DFT results

## amorphous InGaZnO4 of low density (5.24 g/cm³), O atom (bonded to 2 In and 2 Zn; 3.43 Å from the defect) at interstitial H (charge -1; as a hydroxyl; nearest metals Zn at 2.7 Å, In at 2.8 Å, Ga at 2.8 Å, In at 3.0 Å and Zn at 3.1 Å)
r²SCAN results
remark: such values missed their lab check; a learned potential made the glass; metals trap two of the electrons, and in HSE06 such forms are almost never as stable as charge +1; includes a lasting rearrangement of the glass
¹⁷O NMR quadrupolar coupling parameter C_Q: 1.77 MHz
asymmetry parameter η of the electric field gradient tensor: 0.57